Computed values

With transition-state theory with Eckart tunneling on ωB97M-V//ωB97X-D3(BJ), we obtain for the homogeneous gas reaction MoO$_{2}$Br$_{2}$ + CH$_{3}$ → MoO$_{2}$Br + CH$_{3}$Br (abstraction route) (remark: not checked against measurements) a log10(k$_{∞}$/k$_{coll}$) at 100 °C of -10.2, a log10(k$_{∞}$/k$_{coll}$) at 200 °C of -8.9, a log10(k$_{∞}$/k$_{coll}$) at 300 °C of -8.0 and a log10(k$_{∞}$/k$_{coll}$) at 400 °C of -7.4.

Calculations on the gas-phase silylation ScCp2Cl + SiH4 → Sc(SiH3)Cp2 + HCl with transition-state theory with Eckart tunneling on ωB97M-V//ωB97X-D3(BJ) (remark: not checked against measurements) yield a log10(k$_{∞}$/k$_{coll}$) at 100 °C of -27.6, a log10(k$_{∞}$/k$_{coll}$) at 200 °C of -22.1, a log10(k$_{∞}$/k$_{coll}$) at 300 °C of -18.8 and a log10(k$_{∞}$/k$_{coll}$) at 400 °C of -16.5.

With transition-state theory with Eckart tunneling on ωB97M-V//ωB97X-D3(BJ), we obtain for the gas-phase silylation Si(CH3)4 + SiH4 → CH3Si(CH3)2SiH3 + CH4 (remark: not checked against measurements) a log10(k$_{∞}$/k$_{coll}$) at 100 °C of -49.0, a log10(k$_{∞}$/k$_{coll}$) at 200 °C of -39.4, a log10(k$_{∞}$/k$_{coll}$) at 300 °C of -33.0 and a log10(k$_{∞}$/k$_{coll}$) at 400 °C of -28.5.

With transition-state theory with Eckart tunneling on ωB97M-V//ωB97X-D3(BJ), we obtain for the gas-phase oxidative addition Ru(dmbd)(CO)2 + H2 → RuH2(dmbd)(CO)2 (dmbd: 2,3-dimethylbutadiene) (remark: this method missed its lab check on rates; in ωB97M-V at 300 °C it's limited by collisions, so only an upper bound; a lower saddle may exist; overstated, as the saddle lies below the reactants; may be far slower at low pressure) a log10(k$_{∞}$/k$_{coll}$) at 100 °C of 0.0, a log10(k$_{∞}$/k$_{coll}$) at 200 °C of 0.0, a log10(k$_{∞}$/k$_{coll}$) at 300 °C of -0.1 and a log10(k$_{∞}$/k$_{coll}$) at 400 °C of -0.4.

With transition-state theory with Eckart tunneling on ωB97M-V//ωB97X-D3(BJ), we obtain for the gas-phase reaction Si(OCH3)3(CH2CH2CH3) + Si(NH2)4 → Si(NH2)3(NHSi(OCH3)2(CH2CH2CH3)) + CH3OH (second reactant: a molecular model of an amino group; surface modeled: silicon nitride) (remark: not checked against measurements) a log10(k$_{∞}$/k$_{coll}$) at 100 °C of -22.1, a log10(k$_{∞}$/k$_{coll}$) at 200 °C of -19.0, a log10(k$_{∞}$/k$_{coll}$) at 300 °C of -16.9 and a log10(k$_{∞}$/k$_{coll}$) at 400 °C of -15.4.

With transition-state theory on rev-vdW-DF2//r2SCAN+rVV10, we obtain for the reaction C3H9OSi* + H2O → C3H10OSi + OH* at a full inhibitor layer of (dimethylamino)trimethylsilane (bound by SiMe3(NMe2) + H* → SiC3H9* + C2H7N; 2.8 per nm²) on native copper oxide modeled as Cu$_{2}$O(100) with 5.6 bridging OH nm⁻² (supercell area 1.43 nm², p$_{gas}$ = 10 Pa) (remark: r2SCAN+rVV10 missed its lab check on layers' densities and losses; no saddle was found) a log10 of the reactive uptake coefficient at 250 °C of -7.3.

With transition-state theory with Eckart tunneling on ωB97M-V//ωB97X-D3(BJ), we obtain for the homogeneous gas-phase silylation step PtCl2(CO)2 + SiH4 → Pt(SiH3)Cl(CO)2 + HCl (remark: not checked against measurements) a log10(k$_{∞}$/k$_{coll}$) at 100 °C of -18.8, a log10(k$_{∞}$/k$_{coll}$) at 200 °C of -15.7, a log10(k$_{∞}$/k$_{coll}$) at 300 °C of -13.6 and a log10(k$_{∞}$/k$_{coll}$) at 400 °C of -12.1.

Calculations on the vapor-phase ligand metathesis of MoF$_{6}$ with SiH$_{2}$I$_{2}$ giving MoF$_{5}$I and SiH$_{2}$FI with transition-state theory with Eckart tunneling on ωB97M-V//ωB97X-D3(BJ) (remark: not checked against measurements) yield a log10(k$_{∞}$/k$_{coll}$) at 100 °C of -19.2, a log10(k$_{∞}$/k$_{coll}$) at 200 °C of -16.3, a log10(k$_{∞}$/k$_{coll}$) at 300 °C of -14.4 and a log10(k$_{∞}$/k$_{coll}$) at 400 °C of -13.0.

With transition-state theory with Eckart tunneling on ωB97M-V//ωB97X-D3(BJ), we obtain for the gas-phase protolysis Rh(C2H4)2Cp + HCl → Rh(C2H4)2Cl + CpH (remark: this method missed its lab check on rates; a lower saddle may exist) a log10(k$_{∞}$/k$_{coll}$) at 100 °C of -19.0, a log10(k$_{∞}$/k$_{coll}$) at 200 °C of -15.9, a log10(k$_{∞}$/k$_{coll}$) at 300 °C of -13.8 and a log10(k$_{∞}$/k$_{coll}$) at 400 °C of -12.4.

With transition-state theory on optB88-vdW//r2SCAN+rVV10, we obtain for the reaction OH* + EtOH → OEt* + H2O (EtOH = ethanol) on hydroxylated monoclinic ZrO$_{2}$(-111) facet bearing 4.5 bridging OH groups per square nanometer (supercell area 1.33 nm², p$_{gas}$ = 10 Pa) (remark: r2SCAN+rVV10 missed its lab check on sticking probabilities; an upper limit; no saddle was found) a log10 of the reactive uptake coefficient at 250 °C of 0.0.

Calculations on the gas-phase protolysis Ru(EtCp)(dmpd) + N2H4 → Ru(NH2NH)(dmpd) + EtCpH (EtCpH: 1-ethylcyclopentadiene, dmpd: 2,4-dimethylpentadienyl) with transition-state theory with Eckart tunneling on ωB97M-V//ωB97X-D3(BJ) (remark: this method missed its lab check on rates; part of the path wasn't followed, so the barrier may be higher) yield a log10(k$_{∞}$/k$_{coll}$) at 100 °C of -29.0, a log10(k$_{∞}$/k$_{coll}$) at 200 °C of -24.2, a log10(k$_{∞}$/k$_{coll}$) at 300 °C of -21.0 and a log10(k$_{∞}$/k$_{coll}$) at 400 °C of -18.8.

Calculations on the reaction N-H* + HfI4 → N-HfI3* + HI on amorphous Si3N4 with 4.3 NH2 and 4.3 NH per nm² (1.16 nm² cell, gas at 10 Pa) with transition-state theory on HSE06-D3(BJ)//r2SCAN+rVV10 (remark: r2SCAN+rVV10 missed its lab check on sticking probabilities; its edge-sharing tetrahedra may be unusually reactive; one patch of a glass that a learned potential made; the slab has a lower form) yield a log10 of the reactive uptake coefficient at 250 °C of 0.0.

With transition-state theory on rev-vdW-DF2//r2SCAN+rVV10, we obtain for the reaction MoOCl4 → MoOCl3* + Cl* at a full inhibitor layer of 3-hexyne (bound by hexyne → C6H9* + ½ H2; 3.3 per nm²), less one molecule per cell, on bare Mo(110) (1.54 nm² cell, gas at 10 Pa) (remark: not checked against measurements; an upper limit; with estimated vibrations) a log10 of the reactive uptake coefficient at 400 °C of 0.0.

With transition-state theory with Eckart tunneling on ωB97M-V//ωB97X-D3(BJ), we obtain for the gas-phase addition MoO2(acac)2 + H2 → Mo(acac)2(OH)2 (acac: acetylacetonate) (remark: not checked against measurements; needs a change of spin, so may be far slower; may be far slower at low pressure; a path in another spin may be far faster) a log10 of the per-collision reaction probability for the singlet pathway at 100 °C in the high-pressure limit of -28.2, a log10 of the per-collision reaction probability for the singlet pathway at 200 °C in the high-pressure limit of -23.8, a log10 of the per-collision reaction probability for the singlet pathway at 300 °C in the high-pressure limit of -20.6 and a log10 of the per-collision reaction probability for the singlet pathway at 400 °C in the high-pressure limit of -18.2.

With transition-state theory with Eckart tunneling on ωB97M-V//ωB97X-D3(BJ), we obtain for the ligand-exchange channel of the gas-phase NbCl$_{5}$ + SiH$_{3}$N(CH$_{3}$)$_{2}$ reaction leading to Nb(N(CH$_{3}$)$_{2}$)Cl$_{4}$ + SiH$_{3}$Cl (remark: not checked against measurements) a log10(k$_{∞}$/k$_{coll}$) at 100 °C of -9.1, a log10(k$_{∞}$/k$_{coll}$) at 200 °C of -8.6, a log10(k$_{∞}$/k$_{coll}$) at 300 °C of -8.3 and a log10(k$_{∞}$/k$_{coll}$) at 400 °C of -8.0.

Calculations on the gas-phase silylation Pt(MeCp)(CH3)3 + Si2H6 → Pt(MeCp)(SiH3)(CH3)2 + SiH3CH3 with transition-state theory with Eckart tunneling on ωB97M-V//ωB97X-D3(BJ) (remark: not checked against measurements; part of the path wasn't followed, so the barrier may be higher; a far lower saddle may exist) yield a log10(k$_{∞}$/k$_{coll}$) at 100 °C of -28.7, a log10(k$_{∞}$/k$_{coll}$) at 200 °C of -24.2, a log10(k$_{∞}$/k$_{coll}$) at 300 °C of -21.2 and a log10(k$_{∞}$/k$_{coll}$) at 400 °C of -19.0.

With transition-state theory with Eckart tunneling on ωB97M-V//ωB97X-D3(BJ), we obtain for the homogeneous gas reaction WO$_{2}$Cl$_{2}$ + CH$_{3}$ → WO$_{2}$Cl + CH$_{3}$Cl (abstraction route) (remark: not checked against measurements; strong spin-orbit coupling is left out) a log10(k$_{∞}$/k$_{coll}$) at 100 °C of -13.0, a log10(k$_{∞}$/k$_{coll}$) at 200 °C of -11.0, a log10(k$_{∞}$/k$_{coll}$) at 300 °C of -9.7 and a log10(k$_{∞}$/k$_{coll}$) at 400 °C of -8.8.

With transition-state theory with Eckart tunneling on ωB97M-V//ωB97X-D3(BJ), we obtain for the gas-phase silylation reaction Nb(CH$_{3}$O)$_{5}$ + SiH$_{4}$ → Nb(CH$_{3}$O)$_{4}$(SiH$_{3}$) + CH$_{3}$OH (remark: not checked against measurements) a log10(k$_{∞}$/k$_{coll}$) at 100 °C of -22.8, a log10(k$_{∞}$/k$_{coll}$) at 200 °C of -18.9, a log10(k$_{∞}$/k$_{coll}$) at 300 °C of -16.3 and a log10(k$_{∞}$/k$_{coll}$) at 400 °C of -14.5.

Calculations on the gas-phase reaction Hf(CH3O)(MeCp)2(CH3) + SiH3OH → Hf(OSiH3)(CH3O)(MeCp)(CH3) + MeCpH (second reactant: a molecular model of a lone silanol, in its smallest model; surface modeled: silica; MeCpH: 1-methylcyclopentadiene) with transition-state theory with Eckart tunneling on ωB97M-V//ωB97X-D3(BJ) (remark: not checked against measurements) yield a log10(k$_{∞}$/k$_{coll}$) at 100 °C of -13.3, a log10(k$_{∞}$/k$_{coll}$) at 200 °C of -11.9, a log10(k$_{∞}$/k$_{coll}$) at 300 °C of -11.0 and a log10(k$_{∞}$/k$_{coll}$) at 400 °C of -10.3.

With transition-state theory with Eckart tunneling on ωB97M-V//ωB97X-D3(BJ), we obtain for the gas-phase ligand exchange BCl3 + AlH(CH3)2 → BHCl2 + Al(CH3)2Cl (remark: not checked against measurements; in ωB97M-V at 300 °C it's limited by collisions, so only an upper bound; overstated, as the saddle lies below the reactants) a log10(k$_{∞}$/k$_{coll}$) at 100 °C of 0.0, a log10(k$_{∞}$/k$_{coll}$) at 200 °C of 0.0, a log10(k$_{∞}$/k$_{coll}$) at 300 °C of 0.0 and a log10(k$_{∞}$/k$_{coll}$) at 400 °C of 0.0.

Calculations on the reaction [C4H10O3P]* + Ru(PhEt)(Et-chd) → [C4H10O3P]Ru(PhEt)* + Et-chd (Ru(PhEt)(Et-chd) = (1-ethyl-1,4-cyclohexadiene)(ethylbenzene)ruthenium) at a full inhibitor layer of butylphosphonic acid (bound by BuPO3H2 → PC4H10O3* + ½ H2; 5.6 per nm²), less one molecule per cell, on bare TiN(100) slab (supercell area 1.78 nm², p$_{gas}$ = 10 Pa) with transition-state theory on optB88-vdW//r2SCAN+rVV10 (remark: not checked against measurements; from a constrained structure, not a true saddle; with estimated vibrations) yield a log10 of the reactive uptake coefficient at 250 °C of -53.3.

With transition-state theory on optB88-vdW//r2SCAN+rVV10, we obtain for the reaction [C5H7O2]* + Mo(C6H6)2 → [C5H7O2]Mo(C6H6)* + C6H6 at a full inhibitor layer of acetylacetone (enol) (bound by Hacac → C5H7O2* + ½ H2; 2.7 per nm²) on clean tungsten (110) surface (supercell area 1.48 nm², p$_{gas}$ = 10 Pa) (remark: not checked against measurements; a structure isn't fully relaxed; from a constrained structure, not a true saddle; with estimated vibrations) a log10 of the reactive uptake coefficient at 250 °C of -17.3.

Calculations on the reaction [C2H3O2]* + Mo(C6H6)2 → [C2H3O2]Mo(C6H6)* + C6H6 at a full inhibitor layer of acetic acid (bound by AcOH + OH* → C2H3O2* + H2O; 3.4 per nm²) on a-SiO$_{2}$ with a surface OH coverage of 4.1 per nm² (supercell area 1.45 nm², p$_{gas}$ = 10 Pa) with transition-state theory on r2SCAN+rVV10 (remark: not checked against measurements; a structure isn't fully relaxed; from a constrained structure, not a true saddle; one patch of a glass that a learned potential made; the slab has a lower form; with estimated vibrations) yield a log10 of the reactive uptake coefficient at 250 °C of -17.9.

With transition-state theory on rev-vdW-DF2//r2SCAN+rVV10, we obtain for the reaction N-H* + BCl3 → N-BCl2* + HCl on a-Si$_{2}$N$_{2}$O with NH$_{2}$, OH and NH surface densities of 1.7, 3.4 and 3.4 nm⁻² (supercell area 1.18 nm², p$_{gas}$ = 10 Pa) (remark: this method missed its lab check on sticking probabilities; its edge-sharing tetrahedra may be unusually reactive; one patch of a glass that a learned potential made; the slab has a lower form; with estimated vibrations) a log10 of the reactive uptake coefficient at 250 °C of 0.0.

With transition-state theory with Eckart tunneling on ωB97M-V//ωB97X-D3(BJ), we obtain for the gas-phase reaction MoOF4 + C6H5OH → MoO(OC6H5)F3 + HF (second reactant: a molecular model of a phenolic hydroxyl; surface modeled: an oxidised carbon mask, or a resist) (remark: not checked against measurements) a log10(k$_{∞}$/k$_{coll}$) at 100 °C of -8.4, a log10(k$_{∞}$/k$_{coll}$) at 200 °C of -7.9, a log10(k$_{∞}$/k$_{coll}$) at 300 °C of -7.6 and a log10(k$_{∞}$/k$_{coll}$) at 400 °C of -7.3.

With transition-state theory with Eckart tunneling on ωB97M-V//ωB97X-D3(BJ), we obtain for the gas-phase abstraction TiF4 + SiH3 → TiF3 + SiH3F (remark: not checked against measurements) a log10(k$_{∞}$/k$_{coll}$) at 100 °C of -6.9, a log10(k$_{∞}$/k$_{coll}$) at 200 °C of -6.1, a log10(k$_{∞}$/k$_{coll}$) at 300 °C of -5.6 and a log10(k$_{∞}$/k$_{coll}$) at 400 °C of -5.2.

With transition-state theory with Eckart tunneling on ωB97M-V//ωB97X-D3(BJ), we obtain for the bimolecular oxidative-addition reaction between RhCl(CO)$_{2}$(g) and SiH$_{4}$(g) producing RhH(SiH$_{3}$)Cl(CO)$_{2}$(g) (remark: this method missed its lab check on rates; in ωB97M-V at 300 °C it's limited by collisions, so only an upper bound; a lower saddle may exist; overstated, as the saddle lies below the reactants; may be far slower at low pressure) a log10(k$_{∞}$/k$_{coll}$) at 100 °C of 0.0, a log10(k$_{∞}$/k$_{coll}$) at 200 °C of 0.0, a log10(k$_{∞}$/k$_{coll}$) at 300 °C of 0.0 and a log10(k$_{∞}$/k$_{coll}$) at 400 °C of -0.1.

Calculations on the gas-phase silylation reaction Sn(CH$_{3}$)$_{4}$ + SiH$_{4}$ → Sn(SiH$_{3}$)(CH$_{3}$)$_{3}$ + CH$_{4}$ with transition-state theory with Eckart tunneling on ωB97M-V//ωB97X-D3(BJ) (remark: not checked against measurements) yield a log10(k$_{∞}$/k$_{coll}$) at 100 °C of -41.0, a log10(k$_{∞}$/k$_{coll}$) at 200 °C of -33.0, a log10(k$_{∞}$/k$_{coll}$) at 300 °C of -27.8 and a log10(k$_{∞}$/k$_{coll}$) at 400 °C of -24.0.

Calculations on the gas-phase silylation reaction TiF$_{4}$ + Si$_{2}$Cl$_{6}$ → Ti(SiCl$_{3}$)F$_{3}$ + SiCl$_{3}$F with transition-state theory with Eckart tunneling on ωB97M-V//ωB97X-D3(BJ) (remark: not checked against measurements; a far lower saddle may exist; another path may be far faster) yield a log10(k$_{∞}$/k$_{coll}$) at 100 °C of -32.5, a log10(k$_{∞}$/k$_{coll}$) at 200 °C of -26.8, a log10(k$_{∞}$/k$_{coll}$) at 300 °C of -23.0 and a log10(k$_{∞}$/k$_{coll}$) at 400 °C of -20.4.

With transition-state theory with Eckart tunneling on ωB97M-V//ωB97X-D3(BJ), we obtain for the gas-phase ligand exchange TiF4 + Zn(C2H5)2 → Ti(C2H5)F3 + Zn(C2H5)F (remark: not checked against measurements) a log10(k$_{∞}$/k$_{coll}$) at 100 °C of -8.3, a log10(k$_{∞}$/k$_{coll}$) at 200 °C of -7.7, a log10(k$_{∞}$/k$_{coll}$) at 300 °C of -7.3 and a log10(k$_{∞}$/k$_{coll}$) at 400 °C of -7.1.

With transition-state theory with Eckart tunneling on ωB97M-V//ωB97X-D3(BJ), we obtain for the gas-phase reaction RuO4 + Si(CH3)(OSiH3)3 → RuO3(OSi(OSiH3)3)(CH3) (second reactant: a molecular model of a methyl; surface modeled: a low-k organosilicate) (remark: not checked against measurements; spin-contaminated) a log10(k$_{∞}$/k$_{coll}$) at 100 °C of -38.8, a log10(k$_{∞}$/k$_{coll}$) at 200 °C of -31.7, a log10(k$_{∞}$/k$_{coll}$) at 300 °C of -27.1 and a log10(k$_{∞}$/k$_{coll}$) at 400 °C of -23.8.

Calculations on the reaction [C4H9S]* + MoCl5 → Cl* + [C4H9S]MoCl4 at a full inhibitor layer of butanethiol (bound by BuSH → C4H9S* + ½ H2; 6.1 per nm²), less one molecule per cell, on clean copper (111) surface (supercell area 1.48 nm², p$_{gas}$ = 10 Pa) with transition-state theory on rev-vdW-DF2//r2SCAN+rVV10 (remark: not checked against measurements; each molecule is taken to wait as the bound ion; from a constrained structure, not a true saddle; the top may be a constrained point on the way into the layer; with estimated vibrations) yield a log10 of the reactive uptake coefficient at 400 °C of -0.6.